First-principles data

When the dissociation of Al(CH$_3$)$_3$* into Al(CH$_3$)$_2$* and CH$_3$* on the Al-terminated Al$_3$Ta(110) slab precovered by N(CH$_3$)$_2$ at 3.6 per nm² (A = 1.4 nm²) is calculated with rev-vdW-DF2 (remark: the saddle has no imaginary mode on a rigid slab; the layer rearranges into a higher form than its reference, and a lower one may exist; the barrier may be too low, as DFT didn't follow the whole path; the saddle is mainly another motion than the bond's breaking), the Al-C distance in the transition state (breaking bond) is 3.38 Å, the net Bader charge on the adsorbate in the transition state is -0.88 e and the zero-point correction to the forward barrier is 0.01 eV.